r²SCAN run on pyrite-type MgTe₂, (210) surface finished: surface energy per unit area = 0.40 J m⁻²
PBEsol run on AgCaSn (space group P6̄m2) finished: shear modulus = 35 GPa, elastic modulus = 88 GPa